Simulation summary

When the FeP2(010)/Si(110) interface, lattice match 3 is calculated with r2SCAN+rVV10 with HSE06 band edges, the barrier height for holes going from the film to the substrate is -0.613 eV and the barrier height for electrons going from the substrate to the film is -0.114 eV.
When Bi2Te2Se(0001) covered by Pd3B(010) is calculated with r2SCAN+rVV10, the shortest interfacial contact distance is 2.60 angstrom and the interface dipole is 0.00879 eV.
When the CuAu(101)–Ta-terminated TaN(10−11) (tungsten carbide type) interface is calculated with r2SCAN+rVV10, the reversible work per unit area to separate the interface into two free surfaces is 3.70 J m⁻², the work of adhesion (capped at twice the metal surface energy) is 2.81 J m⁻², the Young–Dupré contact angle is 0 degrees and the interfacial separation is 2.31 angstrom.
When the rhombohedral Ga2O3(01-12)/cubic ZnS(110) interface is calculated with r2SCAN+rVV10 with HSE06 band edges, the barrier height for holes going from the film to the substrate is -2.24 eV and the barrier height for electrons going from the substrate to the film is -1.01 eV.